Crystal & Symmetry & Case & Functional & Remark & Result & experimental value \\
\hline
Pd$_3$Si$_2$ & R$\bar{3}$m, no. 166 & - & SevenNet-l3i5 (machine-learned potential) & - & bulk modulus B$_0$ 129 GPa & - \\
ordered Si$_{0.5}$Ge$_{0.375}$Sn$_{0.125}$ & P3m1, no. 156 & - & DFT (r2SCAN) & - & frequency of the lowest Γ-point optical mode (negative values denote imaginary frequencies) 53.66 cm⁻¹ & - \\
CsRb2AgF4 & Imm2 & - & DFT (PBEsol) & doubtful: the cell and its end members may not have kept one structure & mixing enthalpy with respect to Immm Cs$_3$AgF$_4$ and Immm Rb$_3$AgF$_4$ 10.64 meV atom⁻¹ & - \\
Ga$_2$CoRh$_3$ & P2/m, no. 10 & - & DFT (PBEsol) & doubtful: it relaxed to a cell whose proportions differ from the given one's by over 8%; without LO-TO splitting & top zone-centre optical mode 249 cm⁻¹ & - \\
KBrF$_2$ & P6$_3$/mmc, no. 194 & - & DFT (PBEsol) & - & mean high-frequency relative permittivity 2.221; n$_∞$ (orientational average) 1.490; birefringence n$_∥$ − n$_⊥$ relative to the optic axis 0.217 & - \\
InAuTi & F$\bar{4}$3m, no. 216 & - & DFT (PBEsol) & - & frequency of the lowest Γ-point optical mode (negative values denote imaginary frequencies) 168.4 cm⁻¹; birefringence n$_∥$ − n$_⊥$ relative to the optic axis 0.000 & - \\
Ca2Rh3Cd & R-3m & on the lattice of Ca2Rh3Zn & PET-OMat-S (machine-learned potential) & - & frequency of the lowest Γ-point optical mode (negative values denote imaginary frequencies) 71.55 cm⁻¹ & - \\
TlPdPt & C2/m, no. 12 & - & PET-OMat-S (machine-learned potential) & - & bulk modulus B$_0$ 131 GPa & - \\
Ge3Si2 & I41/amd & - & MACE-MPA-0 (machine-learned potential) & - & ΔE$_f$ 0.01 eV per atom & - \\
HgMg$_2$O$_3$ & C2/m, no. 12 & - & r2SCAN+D3(BJ)-ATM & - & theoretical band gap 2.11 eV & - \\
WMoRu6 & P-6m2 & - & DFT (PBEsol) & - & elastic constant C$_{33}$ 640.4 GPa; elastic constant C$_{44}$ 187.4 GPa; polycrystalline Poisson's ratio ν (Hill average) 0.266; longitudinal sound velocity v$_l$ (polycrystalline) 6.611 km s⁻¹; transverse elastic wave velocity in the polycrystal 3.730 km s⁻¹; elastic-constant Debye temperature T$_D$ 514.7 K & - \\
ordered In$_{0.8}$Ga$_{0.2}$Sb & Imm2, no. 44 & (001) biaxial strain, ε = -1.2% & TPSSh & - & theoretical minimum vertical band gap 0.178 eV & unstrained In0.8Ga0.2Sb (alloy, F-43m): band gap = 0.23 eV (polycrystal, 300 K, electrical and optical) \\